formula & theory & remark & result \\
\hline
crystalline vanadium/hafnium silicate, with 7 interfacial O atoms per nm² & r2SCAN & a learned potential made the glass; this method failed its lab check & effective work function (EWF) 4.319 eV \\
technetium/zirconia & r2SCAN & a learned potential made the glass; this method failed a lab check: effective work function on HfO₂ & effective work function (EWF) 4.252 eV \\
crystalline Ir3Pt on amorphous ZrO2 & r2SCAN & a learned potential made the glass; this method failed its lab check & effective work function (EWF) 5.104 eV \\
crystalline NiW/zirconia, with 7 interfacial O atoms per nm² & r2SCAN & a learned potential made the glass; this method failed its lab check & effective work function (EWF) 4.524 eV \\
NbTl/hafnium silicate & r2SCAN & a learned potential made the glass; this method failed a lab check: effective work function on HfO₂ & effective work function (EWF) 4.229 eV \\
crystalline Mo3TiN4/hafnium oxide, with 2 interfacial O atoms per nm² & r2SCAN & a learned potential made the glass; this method failed its lab check & effective work function (EWF) 4.516 eV \\
crystalline Pt3Sc/hafnium oxide, with 7 interfacial O atoms per nm² & r2SCAN & a learned potential made the glass; this method failed its lab check & effective work function (EWF) 5.508 eV \\
largely disordered AuCr/hafnium oxide, with 2 interfacial O atoms per nm² & r2SCAN & a learned potential made the glass; this method failed its lab check & effective work function (EWF) 4.591 eV \\
crystalline IrRe/zirconia, with 7 interfacial O atoms per nm² & r2SCAN & a learned potential made the glass; this method failed its lab check & effective work function (EWF) 5.487 eV \\
Hf3Mn/alumina & r2SCAN & a learned potential made the glass; this method failed a lab check: effective work function on HfO₂ & effective work function (EWF) 3.756 eV \\
largely disordered Sc3V/hafnium silicate, with 2 interfacial O atoms per nm² & r2SCAN & a learned potential made the glass; this method failed its lab check & effective work function (EWF) 4.005 eV \\
crystalline titanium trialuminide/hafnium silicate, with 7 interfacial O atoms per nm² & r2SCAN & a learned potential made the glass; this method failed its lab check & effective work function (EWF) 3.904 eV \\
crystalline Zr3Tc/alumina & r2SCAN & a learned potential made the glass; this method failed its lab check & effective work function (EWF) 3.931 eV \\
crystalline Mo on amorphous HfO2 with 2 O/nm² between them & r2SCAN & a learned potential made the glass; this method failed its lab check & effective work function (EWF) 4.158 eV \\
Sc3Pt on amorphous HfSiO4 & r2SCAN & a learned potential made the glass; this method failed a lab check: effective work function on HfO₂ & effective work function (EWF) 3.725 eV \\
AlOs/silica & r2SCAN & a learned potential made the glass & effective work function (EWF) 4.008 eV; vacuum work function of the separated metal slab 4.170 eV; unrelaxed work of adhesion 0.761 J/m2 \\